Calculated properties

| Formula | Space group | System | Functional | Remark | Result |
|---|---|---|---|---|---|
| YAg4SnSb2Te8 | C2/m | (001) surface, slab: large | BEEF-vdW, on RPBE's structures | - | adsorption energy of H by BEEF-vdW 0.22 eV; adsorption energy of CO by BEEF-vdW -0.55 eV; adsorption energy of H less that of CO by BEEF-vdW 0.77 eV |
| orthorhombic rhodium iridium arsenide (Rh5IrAs3) | #38 | (102) slab | BEEF-vdW, on RPBE's structures | - | adsorption energy of H by BEEF-vdW -0.55 eV; adsorption energy of S by BEEF-vdW -2.04 eV; adsorption energy of H less that of S by BEEF-vdW 1.49 eV |
| tetragonal manganese copper arsenide (MnCu3As2) | #99 | (001) slab, slab: large | BEEF-vdW, on RPBE's structures | - | adsorption energy of H by BEEF-vdW 0.38 eV; adsorption energy of CO by BEEF-vdW -0.61 eV; adsorption energy of H less that of CO by BEEF-vdW 0.99 eV |
| Fe5Si3 | P63/mcm | (0001) surface | BEEF-vdW, on RPBE's structures | - | adsorption energy of H by BEEF-vdW -0.43 eV; adsorption energy of N by BEEF-vdW 0.15 eV; adsorption energy of H less that of N by BEEF-vdW -0.58 eV |
| LaIrSi-type BaPtAs | - | (210) slab, slab: large | BEEF-vdW, on RPBE's structures | - | adsorption energy of H by BEEF-vdW 0.08 eV; adsorption energy of CO by BEEF-vdW -0.81 eV; adsorption energy of H less that of CO by BEEF-vdW 0.89 eV |
| orthorhombic copper gold silicide (Cu5Au4Si) | #65 | (010) slab, slab: large | BEEF-vdW, on RPBE's structures | - | adsorption energy of H by BEEF-vdW 0.27 eV; adsorption energy of O by BEEF-vdW 2.39 eV; adsorption energy of H less that of O by BEEF-vdW -2.12 eV |
| trigonal bismuth platinum telluride (BiPtTe) | #164 | (0001) slab | BEEF-vdW, on RPBE's structures | - | adsorption energy of H by BEEF-vdW 0.67 eV |
| monoclinic Pd-Au-Bi compound PdAuBi3 | #11 | (001) slab, slab: large | BEEF-vdW, on RPBE's structures | relaxed again to a volume 8% larger than its try's | adsorption energy of H by BEEF-vdW 0.48 eV; adsorption energy of CO by BEEF-vdW -0.10 eV; adsorption energy of H less that of CO by BEEF-vdW 0.59 eV |
| hexagonal Ti2PN | #194 | (0001) slab, slab: large | BEEF-vdW, on RPBE's structures | - | adsorption energy of H by BEEF-vdW -0.94 eV |
| cubic Co-Ga compound Co3Ga7 | #229 | (111) slab | BEEF-vdW, on RPBE's structures | - | adsorption energy of H by BEEF-vdW -0.19 eV; adsorption energy of S by BEEF-vdW -1.45 eV; adsorption energy of H less that of S by BEEF-vdW 1.25 eV |
| tetragonal manganese titanium nitride (MnTiN2) | #129 | (001) slab, slab: large | BEEF-vdW, on RPBE's structures | - | adsorption energy of H by BEEF-vdW 0.06 eV; adsorption energy of OH by BEEF-vdW 0.07 eV; adsorption energy of H less that of OH by BEEF-vdW -0.01 eV |
| Ti4Ta2PtAu3C4 | R-3m | (0001) surface, slab: large | BEEF-vdW, on RPBE's structures | - | adsorption energy of H by BEEF-vdW 0.38 eV; adsorption energy of OH by BEEF-vdW 0.72 eV; adsorption energy of H less that of OH by BEEF-vdW -0.34 eV |